Computed values

At the DD-PBE0 on HSE06 geometries level, Cr on the Si site (CrSi) in alpha-quartz silica in P3221 (charge -1, spin 3/2, about C2 symmetry, nucleus: O with 1 Si at 1.57 Å and 1 Cr at 1.85 Å, 1.85 Å from the atom with the most spin, mean of 2 alike) shows an isotropic ¹⁷O hyperfine coupling a of -8.55 MHz, an axial ¹⁷O hyperfine coupling b (A∥ = a + 2b) of -2.01 MHz, a quadrupole coupling eQVzz/h of ¹⁷O of -3.06 MHz and a net spin on the atom (in its Voronoi cell) of 0.051 electrons.
At the HSE06 level, C on the O site (CO) in monoclinic hafnium oxide in P21/c (charge +1, spin 1/2, on the O site with 3 Hf at a mean 2.08 Å, about C1 symmetry, nucleus: O with 4 Hf at 2.12 to 2.24 Å, 2.68 Å from the atom with the most spin) shows an isotropic ¹⁷O hyperfine coupling a of -5.74 MHz, an axial ¹⁷O hyperfine coupling b (A∥ = a + 2b) of -2.02 MHz, a quadrupole coupling eQVzz/h of ¹⁷O of -0.86 MHz, a field-gradient asymmetry η of 0.46, a net spin on the atom (in its Voronoi cell) of 0.014 electrons and a net s spin on the atom (in its PAW sphere) of 0.001 electrons.